## interstitial H in amorphous Ga-Zn oxide (Ga:Zn = 1:5), 150-atom sample no. 1, Fermi level at the conduction band minimum, against ½H2
DD-PBE0 results
remark: a learned potential made the glass; the activation energy is too high, to judge by measurements
lowest formation energy plus long-range migration barrier (charge +1): 1.02 eV

## hexagonal indium nitride InN (P6₃mc, #186), I2 stacking fault on (0001), 2% biaxial compressive strain in the plane
PBEsol on r²SCAN geometries results
remark: not checked against measurements
fault energy: 53.0 mJ/m²

## W (Im-3m), in biaxial tension in (100), equal strains in the plane, free along its normal
RPBE results
mean in-plane true stress (at 0.8% biaxial strain): 4.36 GPa
mean in-plane true stress (at 2% biaxial strain): 10.3 GPa
mean in-plane true stress (at 4% biaxial strain): 18.9 GPa
mean in-plane true stress (at 6% biaxial strain): 25.8 GPa
mean in-plane true stress (at 8% biaxial strain): 30.4 GPa
mean in-plane true stress (at 8.7% biaxial strain): 31.1 GPa

## amorphous Ga-Zn oxide (Ga:Zn = 5:1), O atom (bonded to 3 Ga and 1 Zn; 3.06 Å from the defect) at an O vacancy holding one H (charge -1; as H on metal; the missing O was bonded to 2 Ga and 2 Zn; nearest metals Ga at 1.4 Å, Ga at 1.7 Å, Ga at 2.1 Å, Ga at 3.0 Å and Ga at 3.6 Å)
HSE06 on r²SCAN geometries results
remark: such values missed their lab check; a learned potential made the glass; metals trap two of the electrons, and in HSE06 such forms are almost never as stable as charge +1
quadrupole coupling C_Q of ¹⁷O: -2.03 MHz

## second transition state in the aqueous cleavage of the Sn-O bond of Sn(CH3)(OH)2-OSn(OH)2CH3 (a cluster model of a tin-oxo resist) by HF2⁻, 3 further explicit waters, etchant at 1 mol/L, a path on which the metal first binds the new group; at this point: Sn-F forms
ωB97M-V/SMD//B3LYP-D4 results
Sn-O Wiberg bond order (bond to the leaving group): 0.67
intrinsic atomic orbital charge on the central Sn: 1.84 e
intrinsic atomic orbital charge on the leaving O: -1.04 e
Sn-F Wiberg bond order (forming bond): 0.06

## an O vacancy with added H and F near the interface of amorphous HfO2 on amorphous In2O3, 0.6 Å into the amorphous In2O3 from interface 1
DFT-r2SCAN results
remark: one site in one model; its depth differs with its charge; this method missed its lab check
O-H bond length (charge state +2): 0.996 Å
harmonic O-H stretch wavenumber (charge state +2): 3060 cm-1
anharmonic O-H stretch wavenumber (charge state +2): 2646 cm-1
harmonic O-D stretch wavenumber (charge state +2): 2227 cm-1
anharmonic O-D stretch wavenumber (charge state +2): 2015 cm-1

## fluorinated rutile SnO₂(110) slab (initially 4.7 terminal F nm⁻² and 4.7 μ-F nm⁻²) with 2.3 O nm⁻² exchanged for 2 F each, surface unit cell of 1.29 nm²
rev-vdW-DF2//r²SCAN+rVV10 results
remark: a rebuilt layer, which a real surface needn't reach; sensitive to the slab's thickness
shift of the vacuum level from the unmodified surface (against the potential deep in the slab): 0.33 eV

## reaction Rh(acac)3* → Rh(CH3C(O)CHC(CH2)O)(acac)2* + H* on Rh(111) precovered with 15.9 Si per nm², 1.57 nm² cell, acac: acetylacetonate
RPBE//rev-vdW-DF2 results
reverse activation barrier from the separately adsorbed products: 0.96 eV
energy of the transition state relative to the gas-phase reactant: 2.72 eV

## polar orthorhombic (Pca21) ZrO₂, (001) film, biaxial in-plane strain of -2%
DFT-r2SCAN results
remark: not checked against measurements
lattice constant a: 5.180 Å
lattice constant b: 4.970 Å
lattice constant c: 5.164 Å

## the gas-phase dissociative ionization e⁻ + Ru(C2H4)(CO)3 → Ru(CO)3⁺ + C2H4 + 2 e⁻
PBE0-D3(BJ)//ωB97X-D3(BJ) results
remark: not checked against measurements
thermochemical threshold energy at 0 K: 9.04 eV

## indium zinc oxide (amorphous, 2 In per 1 Zn), O atom (bonded to 3 In and 1 Zn; 3.45 Å from the defect) at interstitial H (charge -1; as a hydroxyl; nearest metals Zn at 2.5 Å, Zn at 2.6 Å, In at 2.6 Å, In at 2.6 Å and In at 2.8 Å)
DFT-r2SCAN results
remark: not checked against measurements; a learned potential made the glass; it may ionize in a larger cell; metals trap two of the electrons, and in HSE06 such forms are almost never as stable as charge +1; includes a lasting rearrangement of the glass; without the cell's charged background, about 0.2 eV higher per unit of positive charge; with the core hole its sign may differ
initial-state O 1s binding-energy shift (relative to its element's mean in the defect-free film): 0.38 eV
initial-state O 1s binding-energy shift (relative to the same atom without the defect): 0.07 eV

## Si–H bond scission in Si(OH)₃-H by F⁻(aq), extra explicit waters: 3, etchant: 1 M, mechanism: associative
ωB97M-V/SMD//B3LYP-D4 results
remark: this method missed its lab check; the change with temperature is unreliable
Gibbs energy barrier at 80 °C (largest rise from the reactants or any minimum reached first): 85.3 kJ/mol
log10 of the Eyring rate per bond in s⁻¹ (80 °C, 1 mol/L of etchant): 0.3

## N_O at the 180° domain wall on (010) in polar orthorhombic ZrO₂ (space group Pca2_1), DW type: locally Pbca with tetragonal pattern inverted and no polar-layer offset, charge: -1, defect position in nonpolar parent cell: (0.25, 0.25, 0.25), site: 4-fold O, DW area per defect: 54 Å², DW motion: O through the cation plane
r²SCAN on r²SCAN+rVV10 geometries results
remark: not checked against measurements; uncorrected for its images' field, which can attract the wall
barrier for the wall to step through the defect (easier direction): 0.701 eV
barrier for the wall to step through the defect (harder direction): 0.704 eV
highest overall climb for the wall to pass the defect (easier direction): 0.762 eV
highest overall climb for the wall to pass the defect (harder direction): 0.768 eV

## alpha2-Ti₃Al
RPBE//rev-vdW-DF2 results
remark: not checked against measurements
harmonic free energy of formation at 200 °C: -0.254 eV/atom
harmonic free energy of formation at 300 °C: -0.249 eV/atom
harmonic free energy of formation at 400 °C: -0.245 eV/atom

## bare Mo(110) surface relative to amorphous SiO₂ with 4.1 OH nm⁻², initial uptake of tricarbonyl(cycloheptatriene)molybdenum after the inhibitor acetylacetone (enol) (100 Pa; a full layer wherever it stays), gas-phase precursor at a pressure of 10 Pa
transition-state theory on rev-vdW-DF2//r²SCAN+rVV10 (no better than guessing on published processes) results
remark: this method missed its lab check on sticking probabilities; first steps on ideal surfaces, not a film's selectivity; one patch of a glass that a learned potential made; the limits are for a further step that takes 1 s or no time; the slab has a lower form; this approach missed its lab check on selectivity; uptake on Mo(110) may be too high; uptake on SiO2 may be too low
lower limit of log10 of the uptake rate on Mo(110) over that on SiO2 (150 °C): -21.8
lower limit of log10 of the uptake rate on Mo(110) over that on SiO2 (250 °C): -18.2
lower limit of log10 of the uptake rate on Mo(110) over that on SiO2 (350 °C): -15.8
upper limit of log10 of the uptake rate on Mo(110) over that on SiO2 (150 °C): -20.1
upper limit of log10 of the uptake rate on Mo(110) over that on SiO2 (250 °C): -14.4
upper limit of log10 of the uptake rate on Mo(110) over that on SiO2 (350 °C): -10.5

## Σ59 (553)[1-10] symmetric tilt grain boundary in rock-salt TiC
DFT-r2SCAN results
remark: not checked against measurements
work of separation: 5.12 J/m²